Calculated properties

Crystal & Symmetry & Case & Functional & Surface energy [J/m²] \\
\hline
Sr2Au3Ga6 & P-62m & (10-10) surface, 20.3 Å film & GGA-PBEsol & 0.91 \\
(110)-oriented tetragonal VRh$_{2}$Ga surface & No. 123 & t$_{film}$ = 7.9 Å & r2SCAN+SOC & 2.12 \\